Q: What does r²SCAN give for α-ThSi2-type LaSi₂?
A: The volume is 21.9 Å³/atom.